{"compound": "orthorhombic Al1 Cu1 Ga1 Ir1", "space_group": "No. 67", "method": "PET-OMat-S (machine-learned potential)", "wavenumber of the lowest-lying optical phonon at the Brillouin zone centre (negative if imaginary) [cm^-1]": 82.91}
{"compound": "monoclinic Al1 In2 Mg1 Sr2", "space_group": "No. 8", "system": "under uniaxial strain of +2.25% in the [010] direction, other dimensions fixed", "method": "DFT-r2SCAN", "average distance from each atom to its closest neighbor [Å]": 3.082, "minimum distance from Sr to its nearest neighbors [Å]": 3.440, "maximum distance from Sr to its first-shell neighbors [Å]": 4.351}
{"compound": "thortveitite-type scandium pyrogermanate", "system": "biaxially strained by +1.5% in the (100) plane", "method": "DFT-HSE06", "calculated minimum direct energy gap [eV]": 6.268}
{"compound": "tetragonal Ag2 Au1 S4 Ti1 Tl1", "space_group": "No. 111", "method": "DFT-r2SCAN", "hole effective mass (harmonic mean over directions) [m₀]": 0.631, "maximum zone-centre vibrational frequency of the computational cell [cm^-1]": 391.3}